Calculated properties

1. amorphous InGaZnO4 (cooled at 270 K/ps), O atom (neighbours Ga at 1.85 Å (which has 4 O), In at 2.06 Å (5 O), In at 2.14 Å (6 O)), defect-free, quenched sample 5: r2SCAN (remark: not checked against measurements; a learned potential made the glass) initial-state ΔBE(O 1s) vs. the O mean in the defect-free film -0.04 eV
2. AlN(10-10) surface with every top-layer Al capped by one OH and every top-layer N capped by one H, reaction O-H* + HfCl4 → O-HfCl3* + HCl (first ligand exchange), 0.93 nm² supercell: RPBE//r²SCAN+rVV10 (remark: r2SCAN+rVV10 missed its lab check on barriers; a lower path may exist; other bonds change too) energetic span δE, max(Ej − Ei) with state j after state i, desorption included 0.98 eV
3. In vacancy with added H near the amorphous Al2O3/amorphous In3GaZn2O8 interface, 2.3 angstroms inside the In3GaZn2O8 (amorphous) from interface 1: TASK (remark: one site in one model; one charge is only metastable; the glass itself may hold the carrier; the passivant doesn't stay bonded at the defect; the defect moves or rebonds away from this site; includes a wider rearrangement of the stack; its depth differs with its charge; the same calculation in HSE06 missed its lab check) (+3/+2) charge transition level above the VBM of amorphous In3GaZn2O8 -0.42 eV
4. hydroxylated α-cristobalite SiO2(101) with 4.9 single silanols per nm², reaction O-HfCl3* + N2H4 → O-HfCl2(NHNH2)* + HCl (co-reactant's ligand exchange; following O-H* + HfCl4 → O-HfCl3* + HCl; the grafted Hf is bonded to one O and one OH of the surface), 1.63 nm² supercell: RPBE//r²SCAN+rVV10 (remark: not checked against measurements) E_ads before reaction (negative = bound) -0.70 eV, E(separated products) − E(separated reactants) 0.42 eV, best-site reaction energy including product desorption, from separated reactants to separated products (best of the sites found) 0.54 eV, pre-desorption reaction energy, from separated reactants to adsorbed products 0.42 eV, energy of desorption of the gaseous product 0.00 eV
5. a-Si3N4 surface bearing 4.3 NH2 groups and 4.3 NH groups per nm², reaction N-H* + Hf(NO3)4 → N-Hf(NO3)3* + HNO3 at a full inhibitor layer of acetic acid (bound by AcOH + NH2* → C2H3O2* + NH3; 4.3 per nm²), 10 Pa gas pressure, 1.16 nm² cell: transition-state theory on r²SCAN+rVV10 (remark: not checked against measurements; from a constrained structure, not a true saddle; its edge-sharing tetrahedra may be unusually reactive; one patch of a glass that a learned potential made; the slab has a lower form; with estimated vibrations) log10 of the net turnover frequency in s⁻¹ at 150 °C, neglecting competing reactions -8.4, log10 of the net turnover frequency in s⁻¹ at 250 °C, neglecting competing reactions -7.5, log10 of the net turnover frequency in s⁻¹ at 350 °C, neglecting competing reactions -6.8
6. amorphous phase of In-Ga-Zn-O with 2:2:1 cation stoichiometry, H atom (of a hydroxyl; nearest O at 0.981 and 2.03 Å; its O has Zn at 2.01 Å (which has 4 O), In at 2.14 Å (6 O), In at 2.54 Å (6 O)) at interstitial H (charge -1; as a hydroxyl; nearest metals Zn at 2.5 Å, In at 2.7 Å, Zn at 2.7 Å, In at 3.0 Å and Ga at 3.1 Å): r2SCAN (remark: such values missed their lab check, which had only other elements; a learned potential made the glass; metals trap two of the electrons, and in HSE06 such forms are almost never as stable as charge +1) ²H QCC (C_Q) 0.248 MHz, EFG asymmetry parameter η 0.04
7. GaF3(01-12) at its sixfold site, 2.01 nm² cell: r²SCAN+rVV10 HOMO level of the slab relative to vacuum -10.25 eV, LUMO energy of the slab with respect to the vacuum level -5.76 eV
8. the reaction Al(CH3CH(CH3)O)Cl* → Al(CH3CH(CH3)O)* + Cl* on Al-terminated γ-TiAl(110): RPBE//rev-vdW-DF2 (remark: this method puts whole depositions too far uphill) reaction energy E_rxn, non-interacting separate adsorbates 0.65 eV
9. GaI3 on the bare copper (111) surface, molecularly adsorbed at 1.14 per nm²: r²SCAN+rVV10 (remark: partly dissociated, with a bond stretched by over 18%; at best metastable, as a reacted form is lower in r2SCAN+rVV10) Bader charge on the adsorbate (net, positive for electron loss) -0.64 e, work function change upon adsorption -0.79 eV
10. the aqueous reaction Si(CH3)2(NH2)(NHSiH3) + H2O → Si(OH)(CH3)2(NH2) + SiH3(NH2), undissociated molecules at 1 mol/L in pure water, no explicit solvent: LC-ωPBE-D3(BJ)/SMD//B3LYP-D4 (remark: checked against only a few measurements) reaction Gibbs energy ΔrG at 25 °C -37.1 kJ/mol
11. an O vacancy in amorphous In-Ga-Zn oxide (In:Ga:Zn = 1:1:2), 162-atom sample no. 4: HSE06 (relaxed in HSE06) + transition-state theory with r²SCAN prefactors (remark: a learned potential made the glass; not checked against measurements; corrected for the glass's own relaxation) log₁₀ D_eff (cm² s⁻¹) at 100 °C, accounting for trapping in charge state 0, with the Fermi level at the conduction-band minimum -19.3, log₁₀ D_eff (cm² s⁻¹) at 200 °C, accounting for trapping in charge state 0, with the Fermi level at the conduction-band minimum -15.6, log₁₀ D_eff (cm² s⁻¹) at 300 °C, accounting for trapping in charge state 0, with the Fermi level at the conduction-band minimum -13.1, log₁₀ D_eff (cm² s⁻¹) at 400 °C, accounting for trapping in charge state 0, with the Fermi level at the conduction-band minimum -11.4
12. isolated B⁰–Ge⁰ atom pair, lowest electronic state found, unrestricted calculation: scalar-relativistic r²SCAN (remark: spin-contaminated, so the true ground state's may differ) twice the total spin projection (2S_z) at 1.5 Å 1
13. Al3Sc (110) surface (space group Pm-3m), outer planes as cut: Al2/AlSc/Al2/AlSc at depths of 0.0/1.4/2.9/4.3 Å: RPBE//rev-vdW-DF2 (remark: not checked against measurements) surface energy per unit area (at mid-range chemical potentials) 1.25 J/m²
14. Si, substitutional tantalum impurity (Ta_{Si}), charge -1, spin 1, about Td symmetry, nucleus: Si with 4 Si at 2.36 Å, 6.67 Å from the atom with the most spin, mean of 12 alike: r²SCAN on HSE06 geometries Voronoi atomic spin population ρ 0.001 electrons
15. reaction Rh(C2H4)2(Cp)* → Rh(C2H4)(Cp)* + C2H4* on Rh(111) precovered with 1.3 (Cp) per nm², supercell area of 1.57 nm²: rev-vdW-DF2 (remark: this method missed its lab check on clean surfaces' barriers; any barrier to entering the layer is left out) Ea,app (from the gas-phase reactant) -0.03 eV
16. the gas-phase reaction Hf(OEt)4 + HF → HfF(OEt)3 + EtOH: PBE0-D3(BJ) size of the imaginary frequency along the reaction coordinate at the transition state 153 1/cm, r‡(F···H), breaking 1.062 Å, r‡(Hf···O), breaking 2.072 Å, TS O-H bond distance (bond being made) 1.300 Å, TS Hf-F bond distance (bond being made) 2.359 Å
17. the gas-phase dissociative ionization e⁻ + Ir(C5Me5)(CO) → Ir(CO)⁺ + C5Me5 + 2 e⁻: PBE0-D3(BJ)//ωB97X-D3(BJ) (remark: not checked against measurements; a ground state's spin is unsure) thermodynamic threshold (T = 0 K) 11.87 eV
18. pristine (111) face of Cu2O, ordered monolayer of the sulfonic acid C18H38O3S (R-SO3H → RSO3* + H*, R = octadecyl, H* on a surface anion), surface density 3.23 molecules per nm², 1 in each cell: rev-vdW-DF2 (remark: this kind of calculation missed its lab check; such tilts were far too large; a non-stoichiometric surface may be more stable; includes a rearrangement of the surface) chain tilt angle from the surface normal 53 deg
19. the gas-phase ion-pair formation e⁻ + GeBr2 → GeBr⁺ + Br⁻ + e⁻: B2GP-PLYP-D3(BJ)//ωB97X-D3(BJ) (remark: not checked against measurements) thermodynamic threshold (T = 0 K) 7.45 eV
20. stack of HfO2/SiO2 on Si0.5Ge0.5(001) strained to Si, interface 4, the lower (001) face of Si0.5Ge0.5 against SiO2: TASK (remark: one small model of the interface; the alloy is an ordered stand-in; the same calculation in HSE06 missed its lab check) hole barrier from Si0.5Ge0.5 into amorphous SiO2 (VBM of Si0.5Ge0.5 minus VBM of amorphous SiO2) 4.07 eV, CBO, CBM of a-SiO2 minus CBM of Si0.5Ge0.5 3.71 eV
21. hydroxylated (0001) surface of wurtzite ZnO, bearing 5.6 bridging OH per nm², after uptake of 7.4 HCl per nm², 1.08 nm² supercell: r²SCAN+rVV10 (remark: a rebuilt layer, which a real surface needn't reach; the polar slab has an unscreened field) Bader charge before modification (mean), lifted surface O bonded to 1 added H -1.27 e, average Bader charge after modification on lifted surface O bonded to 1 added H -1.25 e, d_avg of uncleaved oxygen–zinc back bonds before the surface is modified (surface O subsequently raised and coordinated by 1 added H) 2.000 Å, mean d(O–Zn) of intact back bonds after modification (lifted surface O bearing 1 added H) 1.929 Å
22. (CH3)2NNH2 adsorbed on a (0001) ruthenium surface already carrying 1.9 ethylcyclopentadienyl ligands per square nanometer, supercell area of 1.59 nm²: rev-vdW-DF2 (remark: this method missed its lab check on clean surfaces; the clean surface's cell may differ in width) adsorption energy relative to that on the clean surface (positive = destabilized) 0.67 eV
23. Ta2Be (space group I4/mcm), (101) single crystal, in-plane transport perpendicular to [11-1], fully diffuse surface scattering (p = 0): r²SCAN + a Boltzmann size-effect model (remark: not checked against measurements; its bulk resistivity comes from a calculation that missed its lab check) resistivity of a 5 nm wide square wire at 295 K 62.2 uOhm cm, resistivity of a 10 nm wide square wire at 295 K 47.5 uOhm cm, resistivity of a 20 nm wide square wire at 295 K 40.5 uOhm cm
24. CH3CHCHC(ads) → CH2CHCHC(ads) + H(ads) on IrAl(110): non-spin-polarized r²SCAN+rVV10//rev-vdW-DF2 in VASP (remark: the same calculation in rev-vdW-DF2 missed its lab check; these minima needn't be the lowest) forward barrier height from the neighbouring reactant-side minimum to the transition state 0.555 eV, reverse activation barrier from the local minimum immediately after the transition state 0.678 eV